compound, symmetry, method, remark, energy relative to the composition-weighted average of Na2ZnFeF6 and Na2ZnCuF6 in their Amm2 forms [meV/atom]
Cu1 F12 Fe1 Na4 Zn2, No. 8, DFT (r2SCAN), doubtful: it includes the strain energy of another functional's geometry, -20.24